First-principles data

Calculations on SrMg$_2$Ti$_2$O$_7$ (space group Imm2) (uniaxial [100] strain of -2%) with r2SCAN yield a largest Mg–ligand distance in the first coordination shell of 2.260 angstrom and a strain averaged over the two transverse directions of 0.839 %.
Calculations on AgGa$_2$Ge (space group P4/mmm) with PET-OMAD-S (machine-learned potential) (remark: without LO-TO splitting) yield a top zone-centre optical mode of 150 cm^-1.
With MACE-MPA-0 (machine-learned potential), we obtain for NbPtCuAl (space group F-43m) an E$_f$ of -0.46 eV atom⁻¹.
With LDA, we obtain for Ba2RhTaO6 (space group Fm-3m) (remark: doubtful) a static relative permittivity of 19.4.